Q: What does RPA@r²SCAN give for orthorhombic Ca3SO5 in Imm2, orthorhombic (remark: doubtful: the cell and its end members may not have kept one structure)?
A: The excess enthalpy over a mechanical mixture of Immm CaO2 and Immm CaS2 is -14.97 meV atom⁻¹.